HfO2, tetragonal, S.G. P42/nmc, cation sites 6.25% Sc and 6.25% Nb (stress-free, Hf28Sc2Nb2O64 SQS supercell, one configuration) was studied in DFT-HSE06 (remark: not checked against measurements; the tetragonal cell is distorted, and is tetragonal only on average), where its shortest edge of the pseudocubic cell equals 5.064 Å, its middle edge of the pseudocubic cell equals 5.093 Å and its longest edge of the pseudocubic cell equals 5.238 Å.
Within PBE0-D3(BJ)//ωB97X-D3(BJ), gaseous PdI2 (name: palladium diiodide) (remark: not checked against measurements) is found to have a vertical ionization energy of 8.68 eV, an adiabatic ionization energy (the cation is rearranged) of 8.50 eV and an adiabatic electron affinity of 3.85 eV.
an O vacancy near the interface of SiO2 on the polar faces of GaN (0.7 Å deep in a-SiO2 on Ga-face GaN (0001), interface 1, 2 Ga + 1 Si neighbours) was studied in DFT-HSE06 (remark: one site in one model; includes a wider rearrangement of the stack; this method missed its lab check), where its effective correlation energy U (charge -1) equals 0.52 eV.
periclase (magnesium oxide) was studied in DFT-r2SCAN, where its on-site force constant of Mg (in any direction) equals 12.3 eV/Å².
Within r2SCAN+rVV10, initially bare InP(110), after adsorbing 12.2 Cl per nm² (1.47 nm² cell) (remark: a rebuilt layer, which a real surface needn't reach; this method missed its lab check on level shifts) is found to have a shift of the vacuum level from the unmodified surface (against the potential deep in the slab) of 1.54 eV.
Within DFT-HSE06, a Si dangling bond (backed by three Si) with added OH near the interface of Al2O3 on Si(001) (0.9 Å into the Si from interface 1, the upper (001) face of Si against Al2O3) (remark: one site in one model; the passivant also bonds to other atoms) is found to have a net spin moment (charge state 0) of 0.00 μB.
The reaction MoCp2H2 → MoH(C5H5)2* + H* (MoCp2H2 = bis(cyclopentadienyl)dihydridomolybdenum) on bare Mo(110) surface (1.12 nm² of surface per supercell) was studied in optB88-vdW//r2SCAN+rVV10 (remark: r2SCAN+rVV10 missed its lab check on barriers; a lower path may exist; the saddle may be that of another motion), where its transition-state energy (relative to the separated reactants) equals -2.75 eV.
Within r2SCAN+rVV10, wurtzite GaN containing 8.33 at.% yttrium relative to total cations (zero stress, one Ga44Y4N48 special quasirandom structure (SQS), single-domain) (remark: not checked against measurements) is found to have an elastic constant C11 of 322 GPa, an elastic constant C12 of 137 GPa, an elastic constant C13 of 109 GPa, an elastic constant C33 of 333 GPa and an elastic constant C44 of 86 GPa.
the gas-phase dissociation Fe(CO)3(CNMe) → Fe(CO)2(CNMe) + CO (CNMe: methyl isocyanide) was studied in ωB97M-V//ωB97X-D3(BJ) (remark: not checked against measurements; a ground state's spin is unsure), where its bond dissociation energy at 0 K equals 1.31 eV.
Within a collision-limit estimate on ωB97M(2)//PBE0-D3(BJ) with Lindemann falloff, the gas-phase reaction Al(N(CH3)2)2(CH3) → Al(N(CH3)2)2 + CH3 (remark: not checked against measurements) is found to have a log10 of an upper bound on the rate constant in s⁻¹ (300 °C, in 100 Pa of N2) of -14.6.
HfO2:Al (Pca2₁, 6.25% cation-site substitution, 1.56% of O sites vacant for charge balance) ((111) film, -2% biaxial strain, Hf30Al2O63 SQS cell, homogeneous polarization switching via Pbcm with O crossing the cation planes) was studied in DFT-PBEsol (remark: not checked against measurements; the polar phase is strongly distorted), where its switching barrier equals 138.0 meV per formula unit, its energy of the reversed state relative to the start, with the dopants left in place equals 10.1 meV per formula unit and its spontaneous polarization (half the charge switched along c) equals 76.6 μC/cm².
the gas-phase dissociation CoCl2(OMe2)⁺ → CoCl(OMe2) + Cl⁺ was studied in ωB97M-V//ωB97X-D3(BJ) (remark: not checked against measurements), where its dissociation energy at 0 K equals 7.55 eV.
A Ga atom (neighbours O at 1.82, 1.83, 1.87 and 1.90 Å; nearest metal Zn at 3.03 Å; 4.18 Å from the defect) at interstitial H (charge 0; as H on metal; nearest metals Zn at 1.7 Å, Ga at 1.9 Å, Ga at 2.7 Å, Zn at 2.9 Å and Ga at 2.9 Å) in amorphous gallium-zinc oxide (1:2 Ga:Zn) was studied in DFT-r2SCAN (remark: a learned potential made the glass; the structure isn't a minimum in HSE06; this form is never the stable one in HSE06), where its net s spin on the atom (in its PAW sphere) equals 0.001 electrons, its net p spin on the atom (in its PAW sphere) equals 0.004 electrons and its net d spin on the atom (in its PAW sphere) equals 0.002 electrons.
Within DFT-r2SCAN, an O atom (bonded to 1 Ga and 3 Zn; 3.24 Å from the defect) at an O vacancy (charge 0; the missing O was bonded to 2 In and 2 Zn; nearest metals Zn at 1.7 Å, In at 1.9 Å, In at 2.1 Å, Zn at 2.6 Å and Zn at 3.2 Å) in a-InGaZnO4 cooled at a rate of 270 × 10¹² K/s (remark: not checked against measurements; a learned potential made the glass; with the core hole its sign may differ) is found to have an initial-state O 1s binding-energy shift (relative to its element's mean in the defect-free film) of 0.08 eV and an initial-state O 1s binding-energy shift (relative to the same atom without the defect) of 0.10 eV.
Within transition-state theory on ωB97M-V//r2SCAN+rVV10, the reaction N-H* + GeCl4 → N-GeCl3* + HCl on non-crystalline Si3N4 with 4.3 surface NH2 and 4.3 surface NH per square nanometer (surface cell area 1.16 nm², p = 10 Pa) (remark: r2SCAN+rVV10 missed its lab check on sticking probabilities; includes a surface proton's move; its edge-sharing tetrahedra may be unusually reactive; one patch of a glass that a learned potential made; the slab has a lower form) is found to have a Arrhenius activation energy of the reaction from the adsorbed state (250 °C) of 0.80 eV and a log10 of the rate constant of the reaction from the adsorbed state in s⁻¹ (250 °C) of 4.4.
The hydrogen interstitial in monoclinic gallium oxide (charge +1, Cs symmetry, local vibrational mode: the 2nd highest of 3, a bend or wag of H across its bond to O) was studied in HSE06 at r2SCAN's lattice, where its harmonic wavenumber equals 1423 cm-1.